Simulation summary

Rh5Zn (space group P4/mmm) / DFT-r2SCAN / plasma frequency: 6.35 eV / rms Fermi velocity: 4.08 ×10⁵ m/s / resistivity times mean free path: 5.32 ×10⁻¹⁶ Ω m² / lowest plasma frequency: 5.17 eV / highest plasma frequency: 6.86 eV / resistivity times mean free path along best axis: 4.50 ×10⁻¹⁶ Ω m²
CsCrV<sub>2</sub>O<sub>7</sub> (space group P2/c) / r²SCAN+U / electrons per atom (filled shells, O 2p): 4.8 / band centre from the valence band top (filled shells, O 2p): -3.26 eV
Cs<sub>2</sub>KAg<sub>2</sub>F<sub>7</sub> (space group I4/mmm) / DFT-r2SCAN / quadrupole coupling size (K): 0.126 MHz / highest NQR line (K): 0.063 MHz / field gradient Vzz (Ag): 1.86 ×10²¹ V/m² / field gradient's asymmetry (Ag): 0.00
BaSmCuO<sub>2</sub>(BO<sub>3</sub>) (space group P4bm) / r²SCAN+U / electrons per atom (filled shells, Ba 5p): 5.9 / band centre from the valence band top (filled shells, Ba 5p): -11.37 eV / electrons per atom (filled shells, Sm 5d): 1.2 / band centre from the valence band top (filled shells, Sm 5d): -3.39 eV / electrons per atom (filled shells, Cu 3d): 9.2 / band centre from the valence band top (filled shells, Cu 3d): -3.61 eV
BaAgSb (space group P-6m2) / r²SCAN+rVV10 / formation energy: -0.91 eV/atom
delafossite CuCoO2 (space group R-3m) / r²SCAN+U / electron effective mass: 0.85 m_e
Fe<sub>2</sub>RhPd (space group P4/mmm) / DFT-r2SCAN / shear modulus: 71.6 GPa / Young's modulus: 191 GPa / Poisson ratio: 0.33 / density: 9.74 g/cm³ / hydrostatic bulk modulus: 189 GPa / universal anisotropy index: 0.58
NiBi3 (space group P21/m) / r²SCAN+rVV10 / states at Fermi level with spin-orbit coupling: 0.43 per eV per atom
Sc<sub>3</sub>CSeF (space group P2<sub>1</sub>/m) / DFT-r2SCAN / permittivity at 633 nm (ε1): 6.3 / permittivity at 633 nm (ε2): 4.5
BaHfOS<sub>2</sub> (space group P4/mmm) / DFT-r2SCAN / electrons per atom (filled shells, Ba 5p): 6.0 / band centre from the valence band top (filled shells, Ba 5p): -11.80 eV / electrons per atom (filled shells, Hf 5d): 2.2 / band centre from the valence band top (filled shells, Hf 5d): -2.92 eV / electrons per atom (filled shells, O 2p): 5.0 / band centre from the valence band top (filled shells, O 2p): -2.21 eV
Ni<sub>2</sub>IrZn<sub>3</sub> (space group P-3m1) / DFT-r2SCAN / states at the Fermi level: 0.21 per eV per atom
La<sub>3</sub>Al<sub>2</sub>Si<sub>2</sub> (space group C2/m) / DFT-r2SCAN / formation energy: -0.66 eV/atom